Calculations on a pair made of Al on a lattice site and N on a lattice site in diamond cubic silicon (Fd3̄m) (M_tot = 0 μ_B at q = 0, M_tot = 1 μ_B at q = -1) with r2SCAN (remark: such energies were too low in their lab check) yield a vertical photoionization energy (electron release from charge -1) of 0.65 eV and a vertical emission energy if radiative (hole capture at charge -1) of 0.12 eV.
With r2SCAN+rVV10, we obtain for the etch step (*Br)(*OH)GaBr2 → the surface without it + GaBr3(g) (GaBr3 leaving; once the site has reacted with 3 HBr) on bare amorphous InGaZnO4 (at the Ga that starts bonded to O at 1.93, Br at 2.28, Br at 2.28 and Br at 2.39 Å, whose 1.93 Å bond breaks, 1.16 nm² cell) (remark: it's only for a move to another site; one patch of a glass that a learned potential made; the saddle may be that of another motion; so low a frequency is only rough) a lower bound on the transition state's imaginary frequency of 18 cm-1.
With HSE06, we obtain for a pair made of Si on the Hf site and a Hf vacancy in hafnium silicate (HfSiO₄) (I4₁/amd) (-1 charge state, S = 1/2, symmetry close to C1) a net spin on all the Hf atoms of -0.01 electrons, a net spin on all the O atoms of 1.01 electrons and a net spin on all the Si atoms of -0.01 electrons.
Calculations on interstitial Ru in 4H-silicon carbide (P6₃mc) (M_tot = 0 μ_B at q = +2, M_tot = 1 μ_B at q = +1) with r2SCAN yield a mass-weighted displacement ΔQ between the charge states (+2/+1) of 0.91 amu^½ Å and a largest displacement of an atom between the charge states (+2/+1) of 0.08 Å.
With HSE06 ΔSCF on r2SCAN+rVV10 geometries, we obtain for a surface Hf atom (bonded to 6 O, and to N of the adsorbate; 1.1 Å below the adsorbate-free surface's top heavy atom) beside the adsorbed product of the step O-Hf(C5H5)(NMe2)2* + H2O → O-Hf(C5H5)(NMe2)(OH)* + HNMe2 (earlier: HfCp(NMe2)3 binds at O-H and loses NMe2 as HNMe2) on hydroxylated monoclinic HfO₂(001) surface (7.6 bridging OH/nm²) (adsorbate coverage of 0.95 per nm²) (remark: its lab check passed, but had no case like this; the product may have lower forms; less sure for a transition metal in a compound) a core-level Hf 4f7/2 binding-energy shift (relative to the substrate's own line) of 0.16 eV.
Calculations on a pair made of F on the O site and Y on the Hf site in HZO (HfZrO₄) (Pc) (polar orthorhombic phase, Hf and Zr in alternate (001) planes, charge +1, spin 1/2, on the O site with 2 Hf and 1 Zr at a mean 2.11 Å, about C1 symmetry, nucleus: Y with 1 F at 2.20 Å and 6 O at 2.20 to 2.35 Å, part of the defect, 2.35 Å from the atom with the most spin) with PBEsol on HSE06 geometries (remark: a lower, rearranged state exists) yield a net spin on the atom (in its Voronoi cell) of -0.001 electrons.
With r2SCAN, we obtain for the oxygen-vacancy–nitrogen complex near the interface of o-Hf₀.₅Zr₀.₅O₂(100) grown on a-Al₂O₃ (depth in a-Al₂O₃ = 0.7 Å, relative to interface 1) (remark: one site in one model; a metastable level in HSE06; the same calculation in HSE06 missed its lab check) a transition level above valence band of orthorhombic Hf0.5Zr0.5O2 (0/-1) of 1.73 eV.
Calculations on the reaction Ru(EtCp)2* + H* → Ru(EtCp)* + EtCpH* on Ru(10-11) (EtCpH: 1-ethylcyclopentadiene) with RPBE//rev-vdW-DF2 (remark: the path may rise further; only an estimate, as no saddle converged) yield an activation barrier from the separately adsorbed reactants of 1.90 eV.
Calculations on an O atom (bonded to 3 In and 1 Zn at 2.00 to 2.26 Å) in non-crystalline In-Zn oxide of metal composition In:Zn = 1:1 (defect-free quenched configuration #5) with LAK on r2SCAN geometries (remark: such values missed their lab check; a learned potential made the glass) yield a quadrupole coupling C_Q of ¹⁷O of -1.90 MHz.
With LAK on r2SCAN geometries, we obtain for a Ga atom (bonded to 4 O; 2.42 Å from the defect) at an O vacancy (charge +2; the missing O was bonded to 2 Ga and 1 Zn; nearest metals Zn at 1.8 Å, Ga at 2.0 Å, Ga at 2.4 Å, Ga at 3.0 Å and Zn at 3.2 Å) in non-crystalline Ga-Zn oxide of metal composition Ga:Zn = 1:1 (remark: such values missed their lab check; a learned potential made the glass; the sign means little, as η is near 1) a quadrupole coupling C_Q of ⁷¹Ga of 22.8 MHz.
Calculations on interstitial C in zinc-blende gallium arsenide (charge 0, Cs but nearly C2v symmetry, atom: the defect's C, with 1 As and 2 Ga as neighbours) with r2SCAN (remark: the ground state's spin is unsure) yield a single-atom (Einstein) wavenumber (stiffest axis, with all other atoms held) of 737 cm-1, a single-atom (Einstein) wavenumber (middle axis, with all other atoms held) of 687 cm-1 and a single-atom (Einstein) wavenumber (softest axis, with all other atoms held) of 241 cm-1.
Calculations on a pair made of Mg on the In site and an In vacancy in cubic indium oxide (on In bonded to 6 O at 2.18 Å on average and In bonded to 6 O at 2.19 Å on average, magnetization 3 μB per cell at charge +1 and 2 μB per cell at charge 0) with DD-r2SCAN (remark: the same atoms are lower as another defect; such values missed their lab check) yield a vertical emission energy if radiative (electron capture at charge +1) of 1.05 eV and a vertical photoionization energy (electron release from charge 0) of 3.17 eV.
With r2SCAN, we obtain for an O atom (bonded to 3 In and 1 Zn; to 3 In without the defect; 2.51 Å from the defect) at an O vacancy holding one H (charge -1; as H on metal; the missing O was bonded to 1 In, 1 Ga and 1 Zn; nearest metals Zn at 1.9 Å, Ga at 1.9 Å, In at 2.2 Å, Ga at 3.2 Å and In at 3.7 Å) in a-In–Ga–Zn–O with cation ratio In:Ga:Zn = 3:2:1 (remark: such values missed their lab check; a learned potential made the glass; metals trap two of the electrons, and in HSE06 such forms are almost never as stable as charge +1) a quadrupole coupling C_Q of ¹⁷O of 3.12 MHz and a field-gradient asymmetry η of 0.21.
Calculations on the reaction Ba(TMEDA)* + 2 F* → Ba vacancy + BaF2(TMEDA)(g) (TMEDA = tetramethylethylenediamine) at a top Ba atom (originally bonded to 7 F) on (111) facet of BaF₂ (surface area of 1.48 nm² per cell) with HSE06-D3(BJ)//r2SCAN+rVV10 (remark: not checked against measurements) yield a desorption energy of the etch product of 5.76 eV.
Calculations on a vacant Si site near the interface between a SiO₂ overlayer and Si₀.₅Ge₀.₅(001) constrained to the in-plane lattice of Si (z = 4.9 Å into Si₀.₅Ge₀.₅, with z = 0 at interface 1, site surrounded by 2 Ge and 2 Si nearest neighbours) with HSE06 (remark: one site in one model) yield a net spin moment (charge state -2) of 0.00 μB and a shortest distance across the vacancy, Si-Ge (charge state -2) of 2.69 Å.
Calculations on one O atom on suspended 1H-WSe₂ monolayer with a closest-spaced top–bottom pair of Se vacancies with r2SCAN+rVV10 (remark: barely checked against measurements) yield a binding energy (at its deepest site, against the free atom, positive if bound) of 7.06 eV, an energy relative to ½ O2 (at its deepest site) of -4.25 eV and an energy relative to an adatom on the pristine sheet (at its deepest site) of -4.68 eV.